First-principles data

Crystal	Space group	Method	Result	measured
sinoite (disilicon dinitride oxide)	-	r2SCANh	theoretical direct band gap 6.44 eV; ρ 2.82 g/cm3; energy relative to competing phases -26 meV per atom	density = 2.81 g/cm³ (orthorhombic, theoretical density)
boron trioxide-II	-	hybrid DFT (HSE06)	theoretical direct band gap 10.98 eV	-
BiCoGeO5	C2/c	r2SCAN+U+rVV10	theoretical direct band gap 1.57 eV	-
copper molybdate-III	-	hybrid DFT (HSE06)	theoretical direct band gap 3.36 eV	-
HBO2	Cc	r2SCAN+rVV10	theoretical direct band gap 8.19 eV	-
Ni$_{2}$Sr$_{2}$KO$_{6}$	C2/c, no. 15	r2SCANh	theoretical direct band gap 2.09 eV; ρ 5.09 g/cm3; energy relative to competing phases 40 meV per atom	-
B$_{5}$C$_{2}$	Aea2, no. 41	hybrid DFT (HSE06)	theoretical direct band gap 4.18 eV	-
WSb$_{2}$Se$_{5}$	P$\bar{1}$, no. 2	r2SCAN+rVV10	theoretical direct band gap 0.56 eV	-